Computed values

r²SCAN gives the (110) surface of Ag2CdSiO4 (I-4) (ending in half a plane of AgCd over O) a mean tensile surface stress (τ_11 + τ_22)/2 of 1.1 N/m.
r²SCAN predicts that the (10-10) surface of Ta3AlC2 (P63/mmc) (ending in half a plane of TaAl over TaC) has a mean tensile surface stress (τ_11 + τ_22)/2 of 1.3 N/m.
r²SCAN gives the Mo2LaSbO9(010) surface (C2/c) (terminated by 2 Sb over 2 O, 2 O and 6 O) a mean tensile surface stress (τ_11 + τ_22)/2 of -0.1 N/m.
r²SCAN gives the Cu2ScLaSi2(10-10) surface (P-3m1) (terminated by CuSi over LaSc) a mean tensile surface stress (τ_11 + τ_22)/2 of 0.5 N/m.
r²SCAN gives the RuPS(100) surface (P2_1/c) (terminated by S over Ru) a mean tensile surface stress (τ_11 + τ_22)/2 of 0.2 N/m.
r2SCAN+rVV10 gives the antimony trisulfide(011) surface (P2_1/m) (terminated by S over S and S) a mean tensile surface stress (τ_11 + τ_22)/2 of -0.3 N/m.
r²SCAN predicts that the zinc diselenite(110) surface (Pbcn) (terminated by O over Zn) has a mean tensile surface stress (τ_11 + τ_22)/2 of 0.6 N/m.
r2SCAN+rVV10 gives the osmium tetrabromide(010) surface (Pbca) (terminated by a half-occupied layer of Br over a half-occupied layer of Br and Os) a mean tensile surface stress (τ_11 + τ_22)/2 of 0.0 N/m.